Simulation summary

Si:C (Fd-3m, [C] = 9.2×10²⁰ cm⁻³, 1.85% of Si sites) (periodic dopants in charge state q = 0, undoped lattice parameters from r2SCAN, w/o SOC) was studied in TASK on r2SCAN geometries (remark: the same calculation in HSE06 missed its lab check; other states lie between the host-like edges), where its calculated shift in bandgap energy from the undoped to the doped crystal (host-like band edges) equals -0.021 eV.
A N atom occupying an O lattice site (N_O) in c-indium oxide (charge +3, spin 1, about C1 symmetry, nucleus: In with 5 O at 2.09 to 2.17 Å, 2.58 Å from the atom with the most spin) was studied in hybrid DFT (HSE06) (remark: the isotropic part lacks core polarization), where its Fermi contact hyperfine parameter a of ¹¹⁵In equals -31.5 MHz and its ¹¹⁵In dipolar hyperfine coupling T (A∥ = A_iso + 2T) equals 4.60 MHz.
An O atom (bonded to 1 Ga and 2 Zn at 1.79 to 1.97 Å) in amorphous InGaZnO_x (In/Ga/Zn molar ratio 1/3/2) (quenched, defect-free, sample ID 7) was studied in HSE06 on r2SCAN geometries (remark: such values missed their lab check; a learned potential made the glass), where its ¹⁷O QCC (C_Q) equals 5.48 MHz.
The etch step (*O)2SiF2 + NH3(g) → (*O)SiF2(NH2) + *OH (NH3 breaking the Si-O back bond) on SiO2(0001) (α-quartz, 9.7 geminal SiOH/nm²) (1.44 nm² surface cell) was studied in r2SCAN+rVV10, where its newly formed Si–N bond distance in the product state equals 1.72 angstrom and its newly formed O–H bond distance in the product state equals 0.97 angstrom.
the short-circuited TaN(111)/wz-GaN(0001)/TaN(111) heterostructure with each electrode terminated by its Ta plane (8 cation planes thick, rock-salt TaN strained to fit the film, single domain, planes counted from the interface that the polarization points away from) was studied in r2SCAN+rVV10 (remark: not checked against measurements; an interface reacted), where its layer-averaged cation Bader charge (cation layer 1) equals 1.61 e, its layer-averaged cation Bader charge (cation layer 2) equals 1.61 e, its layer-averaged cation Bader charge (cation layer 3) equals 1.62 e, its layer-averaged cation Bader charge (cation layer 4) equals 1.62 e, its layer-averaged cation Bader charge (cation layer 5) equals 1.62 e and its layer-averaged cation Bader charge (cation layer 6) equals 1.62 e.
The reaction Ru(tmm)(CO)3 → Ru(tmm)(CO)2* + CO* (Ru(tmm)(CO)3 = tricarbonyl(trimethylenemethane)ruthenium) at a full inhibitor layer of butylphosphonic acid (bound by BuPO3H2 → PC4H10O3* + ½ H2; 5.6 per nm²) on TiN (100), bare (1.78 nm² supercell, gas pressure 10 Pa) was studied in transition-state theory on r2SCAN+rVV10 (remark: not checked against measurements; a surface atom is drawn up, over an unknown barrier; from a constrained structure, not a true saddle; its electronic state is in doubt; with estimated vibrations), where its log10 of the pre-exponential factor for the reaction from the adsorbed state in s⁻¹ at 250 °C equals 11.3 and its log10 k_fwd (k_fwd in s⁻¹, adsorbed reactant) at 250 °C equals -89.0.
Within r2SCAN+rVV10//rev-vdW-DF2, the loss of one H atom from adsorbed CH3CO to the Ir(111) surface, leaving CH2CO* and H* (remark: the same calculation in rev-vdW-DF2 missed its lab check) is found to have an activation energy (Ea) relative to the adsorbed reactant state of 0.88 eV.
Within RPBE//rev-vdW-DF2, the splitting of surface-bound SiH4 into adsorbed SiH3 and one hydrogen adatom on the silicon-terminated (111) face of C54-structure TiSi2 precovered with 8.8 extra silicon atoms per square nanometer (surface cell area 1.36 nm²) is found to have an Ea,rev (from separately adsorbed products) of 1.48 eV and an apparent activation barrier, referenced to the gas-phase reactant of 1.11 eV.
the gas-phase dissociative electron attachment e⁻ + ZrCl3(NHtBu) → ZrCl3⁻ + NHtBu was studied in r2SCAN-D4//ωB97X-D3(BJ) (remark: not checked against measurements; a ground state's spin is unsure), where its thermodynamic threshold energy at 0 K equals 2.72 eV.
(dimethylamino)dimethyl(3,3,3-trifluoropropyl)silane adsorbed on amorphous Al2O3 with 7.2 OH per nm² (1.11 nm² cell, gas at 10 Pa) was studied in transition-state theory on rev-vdW-DF2//r2SCAN+rVV10 (remark: not checked against measurements; one patch of a glass that a learned potential made; the slab has a lower form), where its log10 of the equilibrium fractional coverage of the molecular (non-dissociated) precursor state at 250 °C, ignoring its reactions equals -6.5.
A Ga atom (bonded to 4 O; 3.37 Å from the defect) at an O vacancy holding two H (charge 0; as two H on metals; the missing O was bonded to 2 Ga and 1 Zn; nearest metals Ga at 1.7 Å, Ga at 1.9 Å, Zn at 2.0 Å, Zn at 3.8 Å and In at 3.9 Å) in non-crystalline InGaZnO4 was studied in HSE06 on r2SCAN geometries (remark: such values missed their lab check; a learned potential made the glass), where its nuclear quadrupole coupling constant C_Q of ⁷¹Ga equals -8.8 MHz.
the reaction Mo((CH3)3CN)2(N(CH3)2)2(g) + 9 H2(g) → Mo(s) + 2 N2(g) + 12 CH4(g) was studied in rev-vdW-DF2 (remark: this method missed its lab check, putting depositions too far uphill), where its reaction energy (electronic) equals -7.15 eV, its Gibbs free energy of reaction at 200 °C and 1 bar partial pressure of each gas equals -9.66 eV, its Gibbs free energy of reaction at 300 °C and 1 bar partial pressure of each gas equals -10.34 eV and its Gibbs free energy of reaction at 400 °C and 1 bar partial pressure of each gas equals -10.97 eV.
The band of the antisymmetric deformation of CH3 bonded to Si (2 modes per cell) at the reacting site after the step SiH3CH3(g) → SiH2CH3* + H* (at neighbouring atoms of two dimers in one row (bare Ge and bare Ge)) on clean Si(001)-2×1 (2.4 nm² cell) was studied in r2SCAN+rVV10 (remark: the product may have lower forms), where its intensity-weighted mean harmonic frequency equals 1434 cm-1 and its vibrational wavenumber in the harmonic approximation with hydrogen exchanged for deuterium equals 1035 cm-1.
Within r2SCAN+rVV10, one Sn atom on free-standing monolayer 1H-WSe2 with O in place of one Se of the upper face (remark: not checked against measurements; assumes that the spin changes freely) is found to have a through-layer migration barrier for an atom landing on the upper face, relative to its landing site of 4.96 eV and an energy barrier for penetration through the sheet from below, measured from the landing site of 4.73 eV.
Within DFT (r2SCAN), an Mg atom dissolved interstitially in amorphous Zr2Al2O7 (Fermi level in the centre of the gap) (remark: not checked against measurements; a learned potential made the glass) is found to have a most stable charge state of 2 e.
Within r2SCAN+rVV10, CF4 adsorbate on a clean RuAl(110) substrate (molecular adsorption, coverage 1.00 nm⁻²) (remark: this method missed its lab check) is found to have an adsorption energy (negative if bound) of -0.23 eV.
Within LAK on r2SCAN geometries, an In atom (neighbours O at 2.02, 2.10, 2.16, 2.21 and 2.28 Å; nearest metal In at 2.97 Å; 4.62 Å from the defect) at an O vacancy (charge +1; the missing O was bonded to 2 In and 1 Ga; nearest metals Ga at 1.8 Å, In at 2.5 Å, In at 2.6 Å, Ga at 2.9 Å and In at 3.6 Å) in amorphous In-Ga-O with In:Ga = 3:1 (remark: a learned potential made the glass; it may ionize in a larger cell; this form is never the stable one in HSE06) is found to have a s-projected atomic spin population (PAW sphere) of 0.002 electrons, a p-orbital spin population in the atom's PAW sphere of 0.000 electrons and a d-orbital spin population in the atom's PAW sphere of 0.000 electrons.
the gas-phase dissociation V(O)Me3 → V(O)Me2 + CH3 was studied in ωB97M-V//ωB97X-D3(BJ) (remark: not checked against measurements), where its D_0 equals 2.33 eV.
an m-HfO2 (-111) slab in vacuum (P21/c, 6 cation layers) (bare, doped with 1 Si for Hf per 44 Å² cell, dopants in the outermost cation layer) was studied in LDA on r2SCAN+rVV10 geometries (remark: not checked against measurements), where its reaction energy for Si doping from alpha-cristobalite, expelling monoclinic-phase HfO2 equals 0.935 eV per Si and its doping-induced change in the vacuum level difference (dopant-side surface minus opposite surface) equals 0.70 eV.
Within DFT (PBEsol), wurtzite ZnO:Y with 8.33% cation-site substitution and 4.17% of cation sites vacant for charge compensation (zero stress, one Zn42Y4O48 special quasirandom structure (SQS)) (remark: not checked against measurements) is found to have a static dielectric tensor component ε11 = ε22 at constant strain (3 ∥ c) of 11.50 and a static dielectric constant along c at fixed strain of 13.14.
Within CCSD(T)//ωB97X-D3(BJ), the metathesis reaction SiHCl3 + Zn(C2H5)2 → SiCl3CH2CH3 + ZnH(C2H5) in the gas phase (remark: not checked against measurements) is found to have a ΔH of reaction at 298 K of -37.1 kJ mol⁻¹.
Within LC-ωPBE + transition-state theory with a kT/h prefactor, a Si dangling bond (backed by three Si, a centre of the Pb family) near the interface of structural model 2 of the Si(001)/SiO2 interface (1.1 Å into the Si from interface 1, total charge 0, reaction: Si• + H2 → Si-H + H) (remark: one path at one site in one model; the released atom ends up bonded, not free; the same calculation in HSE06 missed its lab check) is found to have a log10 of the zero-point-energy-corrected forward reaction frequency in Hz (s⁻¹) at 125 °C of -1.1 and a log10 of the zero-point-energy-corrected forward reaction frequency in Hz (s⁻¹) at 400 °C of 4.9.
La-doped m-Hf0.5Zr0.5O2 (P21/c), 6.25 cat% La, with 1.56% compensating O vacancies (in-plane lattice fixed to the polar phase's (001) plane at +1% biaxial strain, most stable orientation of this phase, one Hf15Zr15La2O63 special quasirandom structure) was studied in r2SCAN+rVV10 (remark: not checked against measurements), where its calculated band gap Eg (counting any defect levels) equals 4.0 eV.
Within DD-r2SCAN, an Ir atom occupying a Si lattice site (Ir_Si) in β-silicon nitride (total magnetization (μB): 2 for q = -1, 1 for q = -2) (remark: the spin is unsure; other motions may carry the capture; such barriers missed their lab check, and real ones can be far lower) is found to have a Marcus barrier for conduction-band electron capture by the -1 charge state of 0.73 eV.
Within PBE0-D3(BJ)//ωB97X-D3(BJ), the gas-phase dissociative electron attachment e⁻ + GeMe3(CH2Ph) → GeMe2(CH2Ph) + CH3⁻ (remark: not checked against measurements) is found to have a thermodynamic threshold energy at 0 K of 3.38 eV.
Within ωB97M-V//ωB97X-D3(BJ), the product complex of the gas-phase ligand exchange WOF4 + Si2H6 → WH(O)F3 + SiH3SiH2F (singlet) (remark: not checked against measurements) is found to have a 298 K enthalpy referenced to the isolated reactants of -25.5 kJ mol⁻¹.
N/Cu(111) with 13.7 N atoms nm⁻² adsorbed on the originally clean surface (0.66 nm² surface cell) was studied in r2SCAN+rVV10 (remark: a rebuilt layer, which a real surface needn't reach), where its total number of ruptured back bonds in the cell equals 41.
The reaction Zr(CH3)3* + F* → Zr vacancy + ZrF(CH3)3(g) at a top Zr atom (originally bonded to already come out onto the surface, 6.4 Å from its site, and has 6 F) on fluorinated monoclinic ZrO2(-111), with 18.0 F per nm² (in a rebuilt form of the surface, 1.33 nm² cell) was studied in RPBE//r2SCAN+rVV10 (remark: not checked against measurements; the surface has many rebuilt forms, and lower ones may exist; the surface is metastable, as it has a lower form), where its energy change on desorption of the etch product equals 0.38 eV.
the removal of one fluorine atom from an isolated MoF5Cl molecule to leave MoF4Cl was studied in r2SCAN-D4//ωB97X-D3(BJ) (remark: not checked against measurements), where its D_0 equals 3.87 eV.
Mn-doped, O-deficient tetragonal Hf0.5Zr0.5O2 (P42/nmc) with Mn on 6.25% of cation sites and compensating vacancies on 3.12% of O sites (zero stress, one Hf15Zr15Mn2O62 special quasirandom structure (SQS)) was studied in r2SCAN+rVV10, where its mean Born effective charge on Mn atoms equals 2.51 e, its mean Born effective charge on Hf atoms equals 5.24 e, its mean Born effective charge on Zr atoms equals 5.34 e and its mean Born effective charge on O atoms equals -2.64 e.
Within DFT (r2SCAN), Ca in an interstitial position (Ca_i) in m-hafnium oxide (in the lowest-lying minimum on its diffusion path) (remark: a rival form or path lies close; not checked against measurements) is found to have a lowest principal elastic dipole moment at charge +2 and EF = Ev (positive sign: defect expands the lattice) of 9.2 eV, a middle of the three eigenvalues of the elastic dipole P, charge state q = +2, Fermi level pinned at the VBM, P > 0 for expansion of 21.7 eV and a largest eigenvalue of the defect force-dipole tensor at charge +2, with the Fermi level at the valence band edge (positive when the defect expands the lattice) of 24.5 eV.
Within HSE06-D3//r2SCAN+rVV10, trisilylamine adsorbed on hydroxylated bixbyite Y2O3(111), with 3.1 bridging OH per nm² (molecular adsorption, coverage 0.52 nm⁻²) (remark: not checked against measurements) is found to have an adsorption energy (negative if bound) of -2.37 eV.